First-principles data

HfMo2CN2 (space group No. 139) was studied in PBE, where its electronic density of states near the Fermi level (within about 0.2 eV) equals 0.576 states/eV per atom.

SnZrSrPbO6 (space group No. 123) was studied in HSE06@PBE (remark: doubtful: the step to a band edge, which was taken from another method's bands, may not hold here), where its theoretical electronic band gap equals 3.63 eV.

Within PBEsol, Ni3Sn4 (space group C2/m) is found to have an electronic density of states near the Fermi level (within about 0.2 eV) of 0.447 states/eV per atom.

Within PBE0, Ti4CaSrBa2O12 (space group No. 139) ((110)-plane biaxial strain: +2%) is found to have a theoretical minimum direct band gap of 4.070 eV.

Within PET-OMat-S (machine-learned potential), NbSiC2 (space group No. 186) (remark: without LO-TO splitting) is found to have a highest phonon wavenumber at q = 0 (without LO–TO splitting) of 708 cm-1.

A 2D sheet of Bi2AsSb3Se4Te5 (+2.4% uniaxial strain along the shortest lattice vector) was studied in r²SCAN+D4 (remark: doubtful), where its ionization potential (IP) equals 5.16 eV.

NbLi7O6 (space group No. 146) (+3% (10-10) biaxial strain, out-of-plane dimension fixed) was studied in PBEsol, where its avg. NN distance r_NN equals 1.951 Å, its shortest center-to-vertex distance in the O coordination polyhedron equals 1.897 Å and its longest O–X distance (X = first-shell neighbor) equals 2.125 Å.

Ni3Ag2SbO8 (space group No. 166) was studied in PBEsol, where its length of lattice vector a equals 5.976 Å, its lattice parameter c equals 15.35 Å, its density equals 6.730 g/cm^3, its avg. NN distance r_NN equals 1.991 Å, its shortest center-to-vertex distance in the Ni coordination polyhedron equals 1.906 Å and its longest Ni–X distance (X = first-shell neighbor) equals 2.019 Å.

Within PBE+D3, Ba2PSbO6 (space group Fm-3m) is found to have an effective mass of electrons of 0.36 m_0.

Within GW (G0W0 from PBE), hafnium titanate (space group No. 7) is found to have a theoretical minimum direct band gap of 4.750 eV.

Within MACE-MPA-0 (machine-learned potential), GaSc4In2N7 (space group No. 44) is found to have a cell volume per atom of 11.7 Å³/atom.

Within PBE, GaCu4Co3 (space group No. 156) (remark: doubtful: it includes the strain energy of another functional's geometry) is found to have a formation energy from the elements of 0.13 eV atom⁻¹.